compound, case, method, remark, result
Ru(0001) (clean surface), "tetrakis(tert-butoxo)hafnium adsorbed on a full inhibitor layer of 3-hexyne (bound by hexyne → C6H9* + ½ H2; 3.2 per nm²), 1.57 nm² of surface per supercell", transition-state theory on rev-vdW-DF2//r2SCAN+rVV10, not checked against measurements; with estimated vibrations, log10(k_des/s⁻¹) for molecular desorption at 150 °C 12.0
gas-phase dissociative electron attachment e⁻ + SiMe2(NHMe) → SiMe2 + NHMe⁻, -, r2SCAN-D4//ωB97X-D3(BJ), not checked against measurements, minimum energy thermochemically required for the reaction at 0 K 3.01 eV